Calculated properties

Compound	System	Theory	Remark	E_ads − E_ads(clean surface), positive if weaker [eV]
Mo(CH2CHCHCH2)3* on O-precovered Mo(110), 9.1 O nm⁻²	1.75 nm² of surface per periodic cell	rev-vdW-DF2	this method missed its lab check on clean surfaces; an adsorbed state may be short-lived	4.04
chd adsorbed on Rh(111) precovered with 1.9 (Cp) per nm²	1.57 nm² cell, chd: 1,3-cyclohexadiene	r2SCAN+rVV10//rev-vdW-DF2	the same calculation in rev-vdW-DF2 missed its lab check on clean surfaces; the slab's lower magnetic state isn't used; the clean surface's cell may differ in width	0.26
CH3OH(ad) on an Ir(111) slab preloaded with 1.9 acac ligands per nm²	1.61 nm² cell, acac: acetylacetonate	rev-vdW-DF2	this method missed its lab check on clean surfaces; the clean surface's cell may differ in width	-0.10
CH3CHI adsorbed on Ru(0001) precovered with 1.3 hfac per nm²	1.59 nm² cell, hfac: hexafluoroacetylacetonate	r2SCAN+rVV10//rev-vdW-DF2	the same calculation in rev-vdW-DF2 missed its lab check on clean surfaces; the clean surface's cell may differ in width	-2.07